{"compound": "ScPtIn2", "space_group": "Cmcm, #63", "method": "DFT-r2SCAN", "electrons per atom (filled shells, Sc 3d)": 1.7, "band centre from the Fermi level (filled shells, Sc 3d) [eV]": -1.93, "electrons per atom (filled shells, Pt 5d)": 9.0, "band centre from the Fermi level (filled shells, Pt 5d) [eV]": -3.67, "electrons per atom (filled shells, In 5s)": 1.1, "band centre from the Fermi level (filled shells, In 5s) [eV]": -6.30}
{"compound": "VPO4·H2O", "space_group": "C2/c, #15", "method": "r2SCAN+U", "electrons per atom (filled shells, O 2p)": 5.0, "band centre from the valence band top (filled shells, O 2p) [eV]": -4.55}
{"compound": "La8RhAg2", "space_group": "C2/m, #12", "method": "DFT-r2SCAN", "electrons per atom (filled shells, La 5d)": 2.3, "band centre from the Fermi level (filled shells, La 5d) [eV]": -1.22, "electrons per atom (filled shells, La 4f)": 0.1, "band centre from the Fermi level (filled shells, La 4f) [eV]": -1.07, "electrons per atom (filled shells, Rh 4d)": 8.3, "band centre from the Fermi level (filled shells, Rh 4d) [eV]": -2.46}
{"compound": "Sc3NbN4", "space_group": "Cmmm, #65", "method": "DFT-r2SCAN", "electrons per atom (filled shells, Sc 3d)": 1.5, "band centre from the Fermi level (filled shells, Sc 3d) [eV]": -4.15, "electrons per atom (filled shells, Nb 4d)": 3.3, "band centre from the Fermi level (filled shells, Nb 4d) [eV]": -4.33, "electrons per atom (filled shells, N 2p)": 4.2, "band centre from the Fermi level (filled shells, N 2p) [eV]": -4.61}
{"compound": "Co4InO8", "space_group": "C2/m", "method": "r2SCAN+U", "electrons per atom (filled shells, Co 3d)": 7.1, "band centre from the valence band top (filled shells, Co 3d) [eV]": -2.74, "electrons per atom (filled shells, In 5s)": 0.6, "band centre from the valence band top (filled shells, In 5s) [eV]": -5.57, "electrons per atom (filled shells, In 5p)": 0.6, "band centre from the valence band top (filled shells, In 5p) [eV]": -4.83}
{"compound": "CrP2O7", "space_group": "C2/c, #15", "method": "r2SCAN+U", "electrons per atom (filled shells, Cr 3d)": 3.9, "band centre from the valence band top (filled shells, Cr 3d) [eV]": -3.16, "electrons per atom (filled shells, P 3p)": 1.1, "band centre from the valence band top (filled shells, P 3p) [eV]": -5.73, "electrons per atom (filled shells, O 2p)": 4.9, "band centre from the valence band top (filled shells, O 2p) [eV]": -3.35}
{"compound": "Rb3Ac2UTe6", "space_group": "C2/m", "method": "r2SCAN+rVV10", "electrons per atom (filled shells, Rb 4p)": 6.0, "band centre from the valence band top (filled shells, Rb 4p) [eV]": -12.03, "electrons per atom (filled shells, Ac 6d)": 1.8, "electrons per atom (filled shells, Ac 5f)": 0.4, "band centre from the valence band top (filled shells, Ac 5f) [eV]": -3.11, "electrons per atom (filled shells, U 6d)": 1.9}
{"compound": "SrEuAuSb", "space_group": "F-43m, #216", "method": "r2SCAN+rVV10", "electrons per atom (filled shells, Eu 5d)": 1.6, "electrons per atom (filled shells, Eu 4f)": 6.9, "band centre from the valence band top (filled shells, Eu 4f) [eV]": -0.41, "electrons per atom (filled shells, Au 5d)": 9.8, "band centre from the valence band top (filled shells, Au 5d) [eV]": -4.52, "electrons per atom (filled shells, Sb 5s)": 1.6}